Simulation summary

Task: estimate the r2SCAN result for Pt3TeSe5 [P3m1].
Answer: density of states N(E) averaged over approximately E_F ± 0.4 eV 0.255 states/eV per atom

Q: What does GFN1-xTB (tight binding) give for Ge-site Al (AlGe) (site 1 of 7) in ordered Sn0.25Ge1.75C [Cm] (1 out of 21)?
A: The density of states N(E) averaged over approximately E_F ± 0.4 eV is 0.070 states/eV per atom.

Task: estimate the PBE result for N-site Se (SeN) (site 2 of 4) in Ti4HfCN4 [R3m] (doped with 8.33% selenium).
Answer: density of states N(E) averaged over approximately E_F ± 0.4 eV 0.403 states/eV per atom

Q: What does PBE give for Pd-site Ag (AgPd) in palladium platinum telluride (PdPtTe2) [Pmmm] (doped with 12.5% silver)?
A: The density of states N(E) averaged over approximately E_F ± 0.4 eV is 0.238 states/eV per atom.

Q: What does optB88-vdW give for C14 YOs2 [P63/mmc]?
A: The density of states N(E) averaged over approximately E_F ± 0.4 eV is 0.926 states/eV per atom.

Q: What does optB88-vdW give for Se-site Br (BrSe) (site 7 of 7) in Nb2W2SSe7 [Pm] (1 out of 14)?
A: The density of states N(E) averaged over approximately E_F ± 0.4 eV is 0.294 states/eV per atom.

Task: estimate the r2SCAN result for a neutral vacant Co site (VCo) in PdCoO2 delafossite (simulation box of 28 atoms).
Answer: density of states N(E) averaged over approximately E_F ± 0.4 eV 0.364 states/eV per atom, spin polarization near E_F -35.57 %, M_tot per cell 2.331 μ_B and max. atomic spin moment m_s 0.178 μ_B

Q: What does GFN1-xTB (tight binding) give for a neutral vacant Se site (VSe) (site 1 of 7) in TiZr3SSe7 [P3m1] (simulation box of 36 atoms) (remark: doubtful: it relaxed to a cell whose proportions differ from the given one's by over 8%)?
A: The density of states N(E) averaged over approximately E_F ± 0.4 eV is 0.796 states/eV per atom.

Q: What does r2SCAN give for a neutral vacant Al site (VAl) in ordered Ga0.5Al0.5Bi [P3m1] (simulation box of 36 atoms)?
A: The density of states N(E) averaged over approximately E_F ± 0.4 eV is 0.232 states/eV per atom.

Task: estimate the PW91 result for rock-salt ScN [Fm-3m].
Answer: density of states N(E) averaged over approximately E_F ± 0.4 eV 0.033 states/eV per atom

Q: What does PBEsol give for neutral interstitial H (H_i) in LiHg3 intermetallic [P63/mmc] (+1.2% biaxial strain in the (0001) plane, 24-atom supercell)?
A: The density of states N(E) averaged over approximately E_F ± 0.4 eV is 0.280 states/eV per atom.

Q: What does r2SCAN give for a neutral vacant Pt site (VPt) in YPtGa3 intermetallic [I-4m2] (simulation box of 25 atoms)?
A: The density of states N(E) averaged over approximately E_F ± 0.4 eV is 0.363 states/eV per atom.

Q: What does PBEsol give for a neutral vacant Ti site (VTi) in Ni2TiAl intermetallic [Fm-3m] (simulation box of 32 atoms)?
A: The density of states N(E) averaged over approximately E_F ± 0.4 eV is 0.770 states/eV per atom.

Q: What does LDA give for Pt5Pd3 intermetallic [P2/m] (remark: doubtful)?
A: The density of states N(E) averaged over approximately E_F ± 0.4 eV is 1.488 states/eV per atom.

Q: What does r2SCAN give for neutral interstitial O (O_i) in IrCuAl4 intermetallic [I422] (simulation box of 24 atoms)?
A: The density of states N(E) averaged over approximately E_F ± 0.4 eV is 0.326 states/eV per atom.

Task: estimate the LDA result for cobalt nickel silicide (CoNi3Si8) [Pmmm].
Answer: density of states N(E) averaged over approximately E_F ± 0.4 eV 0.207 states/eV per atom